Formula & Symmetry & Functional & Logarithmic mean energy of the phonons that couple [meV] & Product of λ and the phonons' mean square energy [meV²] \\
\hline
In$_2$CdRh$_3$ & P$\bar{3}$m1 & PBEsol & 14.7 & 15 \\